First-principles data

At the transition-state theory on r²SCAN+rVV10 (no better than guessing on published processes) level, the initial uptake of Mo(CO)6 after the inhibitor 1,3-dimethylimidazol-2-ylidene (100 Pa; a full layer wherever it stays) on adsorbate-free Mo(110) against non-crystalline Si3N4 with 4.3 NH2 and 4.3 NH per square nanometre (precursor partial pressure 10 Pa) (remark: this method missed its lab check on sticking probabilities; first steps on ideal surfaces, not a film's selectivity; one patch of a glass that a learned potential made; the slab has a lower form; this approach missed its lab check on selectivity; uptake on Mo(110) may be too high) shows an orders of magnitude by which uptake on Mo(110) is faster than on Si3N4 at 150 °C of -6.9, an orders of magnitude by which uptake on Mo(110) is faster than on Si3N4 at 250 °C of -6.2 and an orders of magnitude by which uptake on Mo(110) is faster than on Si3N4 at 350 °C of -5.8.